Calculated properties

HSE06 hybrid DFT predicts that a Rh(Ga) center in GaN (gallium(III) nitride) (charge 0, spin 1, about C3v symmetry, nucleus: Ga with 4 N at 1.94 to 1.95 Å, 6.39 Å from the atom with the most spin, mean of 6 alike) has a nuclear quadrupole coupling constant (NQCC) of gallium-69 of 3.10 MHz, a quadrupolar asymmetry parameter η_Q of 0.44, a N↑ − N↓ in the atom's Voronoi cell of 0.001 electrons and a net p-electron spin within the atom's projector augmented-wave sphere of 0.001 electrons.